Computed values

compound, system, theory, remark, result
unfunctionalized RuAl(110), "ordered monolayer of the phosphonic acid C7H9O3P (R-PO(OH)2 → RPO3H* + ½ H2, R = benzyl), 3.99 molecules per nm², 2 per cell", optB88-vdW on rev-vdW-DF2 geometries, not checked against measurements; r2SCAN+rVV10's magnetism here may be an artefact, "reaction energy per molecule (from the uncoated surface and the gas, negative if favourable) -2.61 eV"
"hydroxylated wurtzite ZnO(0001), with 5.6 bridging OH per nm²", "ordered monolayer of the aminosilane C10H17NSi (O-H* + R-SiMe2(NMe2) → O-SiMe2R* + HNMe2, R = phenyl), 2.77 molecules per nm², 2 per cell", r2SCAN+rVV10 on rev-vdW-DF2 geometries, not checked against measurements; the polar slab has an unscreened field; includes a rearrangement of the surface, "reaction energy per molecule (from the uncoated surface and the gas, negative if favourable) -1.16 eV"
clean Ta(110) single-crystal surface, "ordered monolayer of the phosphonic acid C11H26NO3P (R-PO(OH)2 → RPO3H* + ½ H2, R = 11-aminoundecyl), 4.35 molecules per nm², 1 per cell", BEEF-vdW on rev-vdW-DF2 geometries, not checked against measurements, "reaction energy per molecule (from the uncoated surface and the gas, negative if favourable) -3.54 eV; work function of the uncoated surface 5.01 eV"
clean Ti(0001) single-crystal surface, "ordered monolayer of the thiol C4H10S (R-SH → RS* + ½ H2, R = butyl), 5.39 molecules per nm², 2 per cell", BEEF-vdW on rev-vdW-DF2 geometries, "not checked against measurements; r2SCAN+rVV10's magnetism here may be an artefact; without spin, though the layer may be magnetic", "reaction energy per molecule (from the uncoated surface and the gas, negative if favourable) -2.63 eV"
bare Ru(0001), "ordered monolayer of the carboxylic acid C8H8O2 (R-COOH → RCOO* + ½ H2, R = benzyl), 4.54 molecules per nm², 2 per cell", BEEF-vdW on rev-vdW-DF2 geometries, not checked against measurements, "reaction energy per molecule (from the uncoated surface and the gas, negative if favourable) -0.99 eV; work function of the uncoated surface 5.23 eV"
bare hexagonal La2O3(0001), "ordered monolayer of the carboxylic acid C7H6O2 (R-COOH → RCOO* + H*, R = phenyl, H* on a surface anion), 2.99 molecules per nm², 2 per cell", BEEF-vdW on rev-vdW-DF2 geometries, not checked against measurements; includes a rearrangement of the surface, "reaction energy per molecule (from the uncoated surface and the gas, negative if favourable) -1.90 eV"
unfunctionalized ZrN(100), "ordered monolayer of the thiol C8H18S (R-SH → RS* + ½ H2, R = octyl), 3.18 molecules per nm², 1 per cell", optB88-vdW on rev-vdW-DF2 geometries, not checked against measurements, "reaction energy per molecule (from the uncoated surface and the gas, negative if favourable) -2.82 eV"
clean Ir(111) single-crystal surface, "ordered monolayer of the phosphonic acid C12H24F3O3P (R-PO(OH)2 → RPO3H* + ½ H2, R = 12,12,12-trifluorododecyl), 4.49 molecules per nm², 2 per cell", r2SCAN+rVV10 on rev-vdW-DF2 geometries, not checked against measurements; a thicker slab probably binds a little more strongly, "reaction energy per molecule (from the uncoated surface and the gas, negative if favourable) -2.50 eV"
clean Nb(110) single-crystal surface, "ordered monolayer of the phosphonic acid C8H19O3P (R-PO(OH)2 → RPO3H* + ½ H2, R = octyl), 3.72 molecules per nm², 2 per cell", optB88-vdW on rev-vdW-DF2 geometries, not checked against measurements, "reaction energy per molecule (from the uncoated surface and the gas, negative if favourable) -4.09 eV"
bare AlN(10-10), "ordered monolayer of the alcohol C8H18O (R-OH → RO* + H*, R = octyl, H* on a surface anion), 2.59 molecules per nm², 2 per cell", rev-vdW-DF2, not checked against measurements, "reaction energy per molecule (from the uncoated surface and the gas, negative if favourable) -3.70 eV; reaction energy per area (from the uncoated surface and the gas, negative if favourable) -9.6 eV/nm²"
bare anatase TiO2(101), "ordered monolayer of the thiol C6HF5S (R-SH → RS* + H*, R = pentafluorophenyl, H* on a surface anion), 2.07 molecules per nm², 2 per cell", BEEF-vdW on rev-vdW-DF2 geometries, not checked against measurements, "reaction energy per molecule (from the uncoated surface and the gas, negative if favourable) -0.68 eV"
(110)-oriented silicon passivated with one hydrogen atom on each topmost atom, "ordered monolayer of the alkene C12H7F17 (Si-H* + R-CH=CH2 → Si-CH2CH2R*, R = 1H,1H,2H,2H-perfluorodecyl), 2.39 molecules per nm², 1 per cell", BEEF-vdW on rev-vdW-DF2 geometries, not checked against measurements, "reaction energy per molecule (from the uncoated surface and the gas, negative if favourable) -1.99 eV"
clean Cu(110) single-crystal surface, "ordered monolayer of the thiol C4H10S (R-SH → RS* + ½ H2, R = butyl), 3.72 molecules per nm², 1 per cell", rev-vdW-DF2, not checked against measurements; without the metal adatoms that real thiolates bind; a thicker slab binds a little more weakly, "reaction energy per molecule (from the uncoated surface and the gas, negative if favourable) -1.68 eV; reaction energy per area (from the uncoated surface and the gas, negative if favourable) -6.2 eV/nm²"
bare RuO2(110), "ordered monolayer of the alcohol C8H18O (R-OH → RO* + H*, R = octyl, H* on a surface anion), 2.55 molecules per nm², 1 per cell", r2SCAN+rVV10 on rev-vdW-DF2 geometries, "not checked against measurements; r2SCAN+rVV10's magnetism here may be an artefact; without spin, though the layer may be magnetic", "reaction energy per molecule (from the uncoated surface and the gas, negative if favourable) -2.64 eV"
clean monoclinic WO₃(001), "ordered monolayer of the thiol C7H8S (R-SH → RS* + H*, R = benzyl, H* on a surface anion), 1.84 molecules per nm², 1 per cell", rev-vdW-DF2, "not checked against measurements; protons moved, so the layer isn't quite the equation's product", "reaction energy per molecule (from the uncoated surface and the gas, negative if favourable) -1.17 eV; reaction energy per area (from the uncoated surface and the gas, negative if favourable) -2.2 eV/nm²"
clean Al(111) single-crystal surface, "ordered monolayer of the thiol C11H24OS (R-SH → RS* + ½ H2, R = 11-hydroxyundecyl), 4.15 molecules per nm², 2 per cell", optB88-vdW on rev-vdW-DF2 geometries, not checked against measurements; a thicker slab binds a little more weakly, "reaction energy per molecule (from the uncoated surface and the gas, negative if favourable) -2.57 eV"